DFT results

| Formula | Symmetry | Functional | Formation energy from the elements [eV atom⁻¹] |
|---|---|---|---|
| InAu5K3 | Imma, no. 74 | r2SCAN | -0.4 |
| VCaSrF6 | P-31c, no. 163 | r2SCAN+U | -3.8 |
| Rh5CoS8 | F-43m, no. 216 | r2SCAN | -0.6 |
| RhZr6As2 | P-62m, no. 189 | r2SCAN | -0.9 |
| BiSrNaSe3 | P2_1/m, no. 11 | r2SCAN+rVV10 | -1.3 |
| AlGa3Cu4La2 | P-4m2, no. 115 | r2SCAN | -0.5 |
| ScZrTe4 | P2/m | r2SCAN+rVV10 | -1.1 |
| Al6Ga2Co | P-62m, no. 189 | r2SCAN | -0.1 |
| CdMg2Br6 | P-31m, no. 162 | r2SCAN+rVV10 | -1.5 |
| Al2ZnAg6 | C2/c, no. 15 | r2SCAN | 0.0 |
| Ga6In8Mg | R-3, no. 148 | r2SCAN | 0.1 |
| PuYbGe2O7 | C2, no. 5 | r2SCAN | -2.6 |
| La2Ga3Sn3 | Pmmm | r2SCAN | -0.5 |
| CrY2SbO7 | Imma, no. 74 | r2SCAN+U | -3.0 |
| La2ScTe2S2 | I4/mmm | r2SCAN+rVV10 | -2.0 |
| GaBiO3 | R-3, no. 148 | r2SCAN+rVV10 | -1.7 |